Calculated properties

formula & case & method & remark & result \\
\hline
TiN(111) covered by 2/3 ML O + 1/3 ML OH, both on the N sites that continue the bulk lattice & surface Ti atom (bonded to 3 O, and to 2 O of the adsorbate; 0.9 Å above the adsorbate-free surface's top heavy atom) beside reacted H2O2 (split into 2 × OH (on Ti)), areal coverage of 1.08 per square nanometer & r²SCAN ΔSCF on r²SCAN+rVV10 geometries & its lab check passed, but had no case like this; an idealized termination; other products may be lower & Ti 2p3/2 chemical shift referenced to the substrate's own Ti 2p3/2 line 1.51 eV; initial-state component of the Ti 2p3/2 binding energy shift with respect to the substrate line 1.49 eV; final-state (screening) contribution to the Ti 2p3/2 binding energy shift from the substrate line 0.02 eV \\
clean (001)-oriented C54 TiSi2 surface & surface Ti atom (bonded to 7 Si, and to N of the adsorbate; 0.1 Å below the adsorbate-free surface's top heavy atom) beside intact adsorbed N2, areal coverage of 0.64 per square nanometer & PBEsol ΔSCF on r²SCAN+rVV10 geometries & its lab check passed, but had no case like this; the thin slab distorts; the surface is metastable, as it has a lower form; a bond of the surface opens & Ti 2p3/2 chemical shift referenced to the substrate's own Ti 2p3/2 line 0.35 eV \\